DFT results

single Pt atom on free-standing 1L 1H-MoS<sub>2</sub> with one S vacancy in the upper face at ε = +4% (biaxial tension)
functional: rev-vdW-DF2 on r²SCAN+rVV10 geometries
remark: the same calculation in r2SCAN+rVV10 missed its lab check
E<sub>bind</sub> at the most favourable binding site, free-atom reference, positive when bound: 6.11 eV
transition-state energy relative to the isolated atom, for passage through the sheet: -2.35 eV
most favorable site energy, adatom on the perfect sheet as reference: -2.75 eV
ΔE<sub>TS</sub> for passing through the sheet (ref. adatom on pristine sheet): 1.02 eV

anatase TiO<sub>2</sub> (I41/amd) with a 1.56% Ce fraction on the Ti sublattice (4.6×10²⁰ cm⁻³), periodic array of neutral dopants, at the undoped r2SCAN lattice, no spin-orbit coupling
functional: r2SCAN
remark: not checked against measurements
conduction electron group velocity as a fraction of the undoped band's at the filling level for one electron per dopant atom, corrected for folding by the dopant superlattice: 0.92
retained spectral weight (unfolded conduction band, at the level for 1 electron/dopant): 77 %
Ce contribution to the conduction band at the energy reached by filling it with one electron per dopant: 11 %
conduction-band character from the original atom on the dopant site before substitution, at the one-electron-per-dopant Fermi level: 1.5 %